Computed values

Q: What does r²SCAN+D3(BJ) give for KBaP [F-43m]?
A: The relative permittivity ε_r (electronic contribution, averaged over directions) is 5.450, the directionally averaged long-wavelength refractive index is 2.335 and the extraordinary minus ordinary refractive index is 0.000.